Computed values

At the PBEsol on r²SCAN+rVV10 geometries level, a free-standing Hf$_{0.5}$Zr$_{0.5}$O$_2$ slab (parent phase: polar orthorhombic Pca21, orientation: (111), cation layers: 10) (polar axis along c, alternating Hf and Zr planes, 1 OH⁻ adsorbed on the positive surface and 1 H⁺ on the negative surface per 45 Å² cell) (remark: not checked against measurements; sensitive to the arrangement of H) shows a vacuum level of the positively polarized surface relative to the negatively polarized surface of 0.84 eV.
According to r²SCAN+rVV10, an unsupported w-ZnO(0001) film (P6_3mc, 6 cation layers) ((2×2) surface cell of 36 Å², F⁻ added to the positive face and H⁺ to the negative face, 3 of each) (remark: not checked against measurements; unsure, as the film's gap is nearly or fully closed in r2SCAN+rVV10; sensitive to the arrangement of H) has a vacuum level of the positively polarized surface relative to the negatively polarized surface of 5.78 eV.